Simulation summary

r2SCAN+rVV10 gives the band of the O-H stretch of hydrogen-bonded OH bonded to two Al (one mode per cell) on a-Al₂O₃ terminated by OH at an areal density of 7.2 nm⁻² (1.1 nm² surface cell) (remark: not checked against measurements; one small patch, and a learned potential made the glass) a surface-normal component of the infrared intensity per cell of 51 km/mol.
PBEsol gives the band of the symmetric Ge-Si stretch of SiH2 bonded to two Ge (one mode per cell) at the reacting site after the step SiH2(g) → SiH2* (at neighbouring atoms of two dimers in one row (bare Ge and bare Ge)) on bare silicon (001) surface with a 2×1 reconstruction (2.4 nm² surface cell) (remark: not checked against measurements; the product may have lower forms; less sure, as it couples to atoms that were held; rough, from few k-points) an in-plane IR intensity per cell (x + y) of 5.7 km/mol.
PBEsol gives the band of the symmetric Si-C stretch of CH3 bonded to Si (mixed with the rock of CH3 bonded to Si; 2 modes per cell) at the reacting site after the step N-H* + SiMe3(NMe2) → N-SiMe2(NMe2)* + CH4 on β-Si₃N₄(0001) covered with NH₂ (6.0 nm⁻²) and NH (6.0 nm⁻²) (1.5 nm² surface cell) (remark: not checked against measurements; the product may have lower forms; rough, from few k-points) an in-plane IR intensity per cell (x + y) of 53 km/mol.
PBEsol gives the band of the antisymmetric Mo-Cl stretch of Cl bonded to Mo (the higher in wavenumber of 2 such; one mode per cell) at the reacting site before the step O-MoCl4* + H2O + H2O → O-MoCl3(OH)* + HCl + H2O (earlier: MoCl5 binds at O-H and loses Cl as HCl) on α-cristobalite SiO2(101) with 4.9 single silanols per nm² (1.6 nm² cell) (remark: not checked against measurements) a surface-normal component of the infrared intensity per cell of 0.2 km/mol.
r2SCAN+rVV10 gives the band of the symmetric N-H stretch of weakly hydrogen-bonded NH2 bonded to Al (one mode per cell) at the reacting site after the step N-H* + Hf(NMe2)4 → N-Hf(NMe2)3* + HNMe2 on AlN(10-10), with one NH2 on each top Al and one H on each top N (0.9 nm² cell) (remark: not checked against measurements; noisy force constants; the product may have lower forms) a surface-normal component of the infrared intensity per cell of 4.3 km/mol.
PBEsol predicts that the band of the skeletal bend at N bonded to two C and Hf (mixed with the skeletal bend at Hf bonded to three N and O; rock of CH3 bonded to C; 2 modes per cell) at the reacting site after the step O-H* + Hf(NEtMe)4 → O-Hf(NEtMe)3* + HNEtMe on fully passivated Ge(100)-2×1 with one OH on each dimer atom along one side of the row and one H on each along the other (1.3 nm² surface cell) (remark: not checked against measurements; the product may have lower forms) has a surface-normal component of the infrared intensity per cell of 3.6 km/mol.
rev-vdW-DF2 gives the band of the C-C stretch of CH bonded to two C (mixed with the bend of CH bonded to two C; the highest in wavenumber of 3 such; 2 modes per cell) at the reacting site after the step OH* + aniline → NHPh* + H2O on (1̄11) facet of monoclinic HfO₂ hydroxylated to 2.3 terminal and 2.3 bridging OH sites per nm² (1.3 nm² surface cell) (remark: not checked against measurements; the product may have lower forms) a surface-normal component of the infrared intensity per cell of 20 km/mol.
PBEsol predicts that the band of the in-plane vibration of H bonded to three Cu (the higher in wavenumber of 2 such; one mode per cell) at the reacting site after the step aniline → NHPh* + H* (aniline dissociates at a bond to H) on adsorbate-free Cu(111) (0.9 nm² surface cell) (remark: not checked against measurements; the product may have lower forms) has a surface-normal component of the infrared intensity per cell of 0.0 km/mol.